{"formula": "otherwise H-terminated Si(110)", "case": "band of the Ge-Cl stretch of Cl bonded to Ge (one mode per cell) at the reacting site after the step SiHCl3(g) → SiHCl2* + Cl* (at two bonded surface atoms (bare Ge and bare Ge)), cell area 1.3 nm²", "xc": "PBEsol", "remark": "not checked against measurements; the product may have lower forms; rough, from few k-points", "in-plane IR intensity per cell (x + y) [km/mol]": 47}